First-principles data

Crystal  Space group  Theory  Theoretical widest DOS gap near the Fermi level EF [eV]  Theoretical ε(lowest unoccupied) − ε(highest occupied) [eV]  experiment
GeBi2Te4  R-3m, #166  DD-r2SCANH  0.929  0.929  band gap = 0.18 eV